* AlN(10-10), with one NH2 on each top Al and one H on each top N, after adsorbing 2.2 HCl per nm², reaction HCl(g) → HCl(surface, split or whole), surface area of 0.93 nm² per cell: HSE06//r2SCAN+rVV10 (remark: not checked against measurements) average reaction energy from zero to this coverage -1.42 eV, mean ΔE_rxn from 1.1 nm⁻² up to this coverage -1.49 eV
* fluorinated (0001) face of wurtzite-structure ZnO bearing 5.6 fluorine bridges per square nanometer, plus 2 fluorine atoms in place of each of 2.8 oxygen atoms per square nanometer, reaction O(surface) + 2 HF(g) → 2 F(surface) + H2O(g), surface area of 1.08 nm² per cell: RPBE//r2SCAN+rVV10 (remark: not checked against measurements; a rebuilt layer, which a real surface needn't reach; the polar slab has an unscreened field) average reaction energy from zero to this coverage -1.29 eV, mean ΔE_rxn from 1.9 nm⁻² up to this coverage -1.27 eV
* initially bare Mo(110), after adsorbing 1.2 Br per nm², reaction HBr(g) → Br(surface) + 1/2 H2(g), 0.84 nm² cell: rev-vdW-DF2//r2SCAN+rVV10 (remark: r2SCAN+rVV10 missed its lab check) average reaction energy from zero to this coverage -2.38 eV
* initially bare anatase TiO2(101), after replacing 7.8 O per nm² by S, reaction O(surface) + 1/2 S2(g) → S(surface) + 1/2 O2(g), 1.16 nm² cell: HSE06//r2SCAN+rVV10 (remark: not checked against measurements) average reaction energy from zero to this coverage 2.21 eV
* HCl-dosed β-Si3N4(0001) with 6.0 nm⁻² NH2 and 6.0 nm⁻² NH, at HCl coverage 4.0 nm⁻², reaction HCl(g) → HCl(surface, split or whole), surface area of 1.50 nm² per cell: RPBE//r2SCAN+rVV10 (remark: not checked against measurements) average reaction energy from zero to this coverage -0.60 eV, mean ΔE_rxn from 2.7 nm⁻² up to this coverage -0.24 eV
* initially clean m-HfO2(-111) after O → 2 F exchange at 6.9 O sites per nm², reaction O(surface) + 2 HF(g) → 2 F(surface) + H2O(g), surface area of 1.31 nm² per cell: HSE06//r2SCAN+rVV10 (remark: not checked against measurements) average reaction energy from zero to this coverage -1.64 eV, mean ΔE_rxn from 5.3 nm⁻² up to this coverage -1.17 eV
* N-adsorbed Cu(111) (θ = 18.2 N/nm², initially adsorbate-free surface), reaction 1/2 N2(g) → N(surface), surface area of 0.66 nm² per cell: r2SCAN+rVV10 (remark: this method missed its lab check; a rebuilt layer, which a real surface needn't reach) average reaction energy from zero to this coverage 1.06 eV, mean ΔE_rxn from 13.7 nm⁻² up to this coverage 1.35 eV
* initially unpassivated, dimerized germanium (100) in the buckled p(2×2) structure, after adsorbing 3.1 bromine atoms per nm², reaction Br(g) → Br(surface), surface area of 1.28 nm² per cell: rev-vdW-DF2//r2SCAN+rVV10 (remark: r2SCAN+rVV10 missed its lab check on metals) average reaction energy from zero to this coverage -3.00 eV
* reconstruction of the F-bearing fluorinated (-111) facet of m-ZrO2, with 2.3 O removed per nm² and 2 F put in place of each, reaction O(surface) + 2 HF(g) → 2 F(surface) + H2O(g), surface area of 1.33 nm² per cell: r2SCAN+rVV10 (remark: not checked against measurements; a rebuilt layer, which a real surface needn't reach) average reaction energy from zero to this coverage -1.45 eV, mean ΔE_rxn from 1.5 nm⁻² up to this coverage -1.76 eV
* H-covered TiN(100) at a coverage of 11.2 H atoms/nm², starting from the clean surface, reaction H(g) → H(surface), surface area of 0.71 nm² per cell: RPBE//r2SCAN+rVV10 (remark: not checked against measurements; a rebuilt layer, which a real surface needn't reach) average reaction energy from zero to this coverage -2.16 eV
* geminally hydroxylated α-quartz SiO2(0001) (9.7 silanols per nm²) after 9.7 OH per nm² have been replaced with F, reaction OH(surface) + 1/2 F2(g) → F(surface) + 1/2 O2(g) + 1/2 H2(g), surface area of 1.44 nm² per cell: rev-vdW-DF2//r2SCAN+rVV10 (remark: not checked against measurements) average reaction energy from zero to this coverage -0.46 eV
* Si0.5Ge0.5(100)-(2×1), with one H on each dimer atom, after adsorbing 3.3 HF per nm², reaction HF(g) → HF(surface, split or whole), 1.23 nm² cell: r2SCAN+rVV10 (remark: this method missed its lab check on metals; a rebuilt layer, which a real surface needn't reach; one random arrangement of the alloy) average reaction energy from zero to this coverage -1.33 eV, mean ΔE_rxn from 2.4 nm⁻² up to this coverage -1.03 eV
* structurally rearranged OH-functionalized amorphous Al2O3 surface following OH-to-Br ligand exchange at 0.9 nm⁻², reaction OH(surface) + 1/2 Br2(g) → Br(surface) + 1/2 O2(g) + 1/2 H2(g), surface area of 1.11 nm² per cell: HSE06//r2SCAN+rVV10 (remark: not checked against measurements; one patch of a glass that a learned potential made) average reaction energy from zero to this coverage 1.70 eV
* initially bare Al(110), after adsorbing 2.2 F per nm², reaction 1/2 F2(g) → F(surface), 0.90 nm² cell: RPBE//r2SCAN+rVV10 (remark: r2SCAN+rVV10 missed its lab check) average reaction energy from zero to this coverage -4.13 eV, mean ΔE_rxn from 1.1 nm⁻² up to this coverage -4.10 eV
* initially bare NiAl(110), after adsorbing 13.0 F per nm², reaction HF(g) → F(surface) + 1/2 H2(g), 0.92 nm² cell: RPBE//r2SCAN+rVV10 (remark: r2SCAN+rVV10 missed its lab check; a rebuilt layer, which a real surface needn't reach) average reaction energy from zero to this coverage -1.16 eV
* (111)-oriented bixbyite In2O3 with 1.7 oxygen atoms per nm² of its clean surface exchanged for bromine at 2 Br per O, reaction O(surface) + Br2(g) → 2 Br(surface) + 1/2 O2(g), surface area of 1.78 nm² per cell: HSE06//r2SCAN+rVV10 (remark: not checked against measurements) average reaction energy from zero to this coverage -1.51 eV